Calculated properties

Task: estimate the r²SCAN shifted to the HSE06 gap result for Na2Sr3PbO6 (C2/m).
Answer: refractive index n at 589 nm for polarisation normal to (100) 2.05, RI at 589 nm (along b) 2.06 and index of refraction along c at a wavelength of 589 nm 2.06

Task: estimate the r²SCAN+rVV10 shifted to the HSE06 gap result for CdGa2Cl8 (C2/m).
Answer: RI at 589 nm (along b) 1.74, principal refractive index at 589 nm (axis inclined 31° to c) 1.78 and n(589 nm) at 26° from the a axis 1.80

Q: What does r²SCAN+U shifted to the HSE06 gap give for MgMn2(BO3)2 (R-3)?
A: The refractive index at 589 nm (E ⊥ c) is 1.83 and the index of refraction along c at a wavelength of 589 nm is 1.74.

Q: What does r²SCAN+rVV10 shifted to the HSE06 gap give for CsAuBr2 (R-3m)?
A: The refractive index at 589 nm (E ⊥ c) is 1.55 and the index of refraction along c at a wavelength of 589 nm is 1.75.

Q: What does r²SCAN shifted to the HSE06 gap give for BaB5O7F3 (Cmc2_1)?
A: The refractive index na at 589 nm is 1.55, the RI at 589 nm (along b) is 1.49 and the index of refraction along c at a wavelength of 589 nm is 1.54.

Task: estimate the r²SCAN shifted to the HSE06 gap result for Cu2CdSnSeS3 (Cm).
Answer: RI at 589 nm (along b) 3.06, n(589 nm) at 3° from the a axis 3.09 and refractive index at 589 nm for light polarized nearly perpendicular to the ab plane 3.27

Task: estimate the r²SCAN shifted to the HSE06 gap result for NaCu2AmF8 (I422).
Answer: refractive index at 589 nm (E ⊥ c) 1.64 and index of refraction along c at a wavelength of 589 nm 1.76

Q: What does r²SCAN shifted to the HSE06 gap give for Ag2RuO4 (Pnma)?
A: The refractive index na at 589 nm is 3.41, the RI at 589 nm (along b) is 3.72 and the index of refraction along c at a wavelength of 589 nm is 3.25.

Task: estimate the r²SCAN shifted to the HSE06 gap + spin-orbit coupling result for Tl2PbOsO6 (R-3).
Answer: refractive index at 589 nm (E ⊥ c) 2.56 and index of refraction along c at a wavelength of 589 nm 2.70

Q: What does r²SCAN+U shifted to the HSE06 gap give for MnAsO4 (Pnma)?
A: The refractive index na at 589 nm is 2.05, the RI at 589 nm (along b) is 2.05 and the index of refraction along c at a wavelength of 589 nm is 1.93.

Task: estimate the r²SCAN shifted to the HSE06 gap result for VO2F (P3_1).
Answer: refractive index at 589 nm (E ⊥ c) 2.26 and index of refraction along c at a wavelength of 589 nm 2.49

Q: What does r²SCAN shifted to the HSE06 gap give for scheelite-type CaCrO4?
A: The refractive index at 589 nm (E ⊥ c) is 2.29 and the index of refraction along c at a wavelength of 589 nm is 2.22.

Task: estimate the r²SCAN+rVV10 shifted to the HSE06 gap result for Ba2MgTe3 (Pnma).
Answer: refractive index na at 589 nm 2.62, RI at 589 nm (along b) 2.60 and index of refraction along c at a wavelength of 589 nm 2.62

Task: estimate the r²SCAN shifted to the HSE06 gap result for Lu2PoO2 (I4/mmm).
Answer: refractive index at 589 nm (E ⊥ c) 3.49 and index of refraction along c at a wavelength of 589 nm 2.63

Task: estimate the r²SCAN+rVV10 shifted to the HSE06 gap result for (H3O)Br·2H2O (P1).
Answer: n(589 nm) at 17° from the a axis 1.56, principal refractive index at 589 nm (axis inclined 29° to c) 1.59 and real part of the refractive index at 589 nm with the electric field 44° off the b axis 1.61

Q: What does r²SCAN+rVV10 shifted to the HSE06 gap give for C12H38CuN16O12 (P-1)?
A: The real part of the refractive index at 589 nm with the electric field 28° off the b axis is 1.63, the refractive index at 589 nm for light polarized nearly perpendicular to the ab plane is 1.70 and the n(589 nm) at 13° from the a axis is 1.81.

Q: What does r²SCAN shifted to the HSE06 gap + spin-orbit coupling give for Ac(OH)2I (P2_1/m)?
A: The n(589 nm) at 14° from the a axis is 2.00, the RI at 589 nm (along b) is 2.01 and the principal refractive index at 589 nm (axis inclined 11° to c) is 2.05.

Task: estimate the r²SCAN+rVV10 shifted to the HSE06 gap result for KCuBr2F (P2_1/m).
Answer: refractive index n for 589 nm light polarised nearly normal to the b–c plane 1.91, principal refractive index at 589 nm (axis inclined 5° to c) 2.10 and RI at 589 nm (along b) 2.73

Task: estimate the r²SCAN shifted to the HSE06 gap result for Li2Y2PaS6 (C2/m).
Answer: refractive index at 589 nm for light polarized nearly perpendicular to the ab plane 2.20, n(589 nm) at 4° from the a axis 2.59 and RI at 589 nm (along b) 2.59

Task: estimate the r²SCAN shifted to the HSE06 gap result for IrAs3O9 (P-1).
Answer: real part of the refractive index at 589 nm with the electric field 6° off the b axis 1.81, principal refractive index at 589 nm (axis inclined 20° to c) 1.91 and n(589 nm) at 15° from the a axis 1.96

Task: estimate the r²SCAN+rVV10 shifted to the HSE06 gap result for CaTe (P6_3/mmc).
Answer: refractive index at 589 nm (E ⊥ c) 2.57 and index of refraction along c at a wavelength of 589 nm 2.59

Q: What does r²SCAN+rVV10 shifted to the HSE06 gap give for C13H10BrNO2 (P-1)?
A: The n(589 nm) at 8° from the a axis is 1.63, the refractive index at 589 nm for light polarized nearly perpendicular to the ab plane is 2.04 and the n(589 nm, E nearly ⊥ ac) is 2.19.

Task: estimate the r²SCAN+rVV10 shifted to the HSE06 gap result for C14H14O2S2 (P-1).
Answer: principal refractive index at 589 nm (axis inclined 41° to c) 1.62, real part of the refractive index at 589 nm with the electric field 22° off the b axis 1.96 and n(589 nm) at 45° from the a axis 2.14

Task: estimate the r²SCAN shifted to the HSE06 gap result for BaTiO3 (C2/c).
Answer: principal refractive index at 589 nm (axis inclined 24° to c) 1.81, RI at 589 nm (along b) 1.89 and n(589 nm) at 36° from the a axis 1.94
In experiments on BaTiO3 (phase not stated), the refractive index is 2.437 (single crystal, at 633 nm, in the basal plane, ferroelectric 4mm phase).